{"formula": "Pt₄Sn₆Bi₃Sb₃", "sg": "R3, #146", "xc": "r2SCAN", "density [g/cm^3]": 9.53, "energy above the lowest-energy combination of other phases [meV atom⁻¹]": 35, "E_coh [eV per atom]": 3.87, "DOS(EF) [per eV per atom]": 0.32}
{"formula": "rock-salt TlBr", "xc": "HSE06", "calculated energy gap [eV]": 2.7, "experiment": "TlBr (CsCl type, Pm-3m): band gap = 2.7 eV (approximate)"}
{"formula": "MnVO₄·H₂O", "sg": "C2/c, #15", "xc": "r2SCAN", "largest local moment [Bohr magnetons]": 3.17, "spontaneous magnetization [T]": 0.00, "energy by which FM order is favored over the best competing order [meV per magnetic atom]": -23}
{"formula": "NaVP₂S₆", "sg": "Fdd2, #43", "xc": "r2SCAN", "total magnetic moment per atom [μ_B/atom]": 0.2}
{"formula": "Li5CuO3", "sg": "Cmme", "xc": "r2SCAN", "calculated energy gap [eV]": 2.0}
{"formula": "Mn₂O₃(OH)", "sg": "Pmc2₁, #26", "xc": "r2SCAN+U", "shear modulus μ [GPa]": 69, "Young's modulus of elasticity [GPa]": 171}
{"formula": "RbMnFeF₆", "sg": "Imma, #74", "xc": "PBE", "ΔEf [eV per atom]": -2.4}
{"formula": "MnNpF₆", "sg": "P2₁/m, #11", "xc": "r2SCAN", "atomic volume [Å^3/atom]": 12}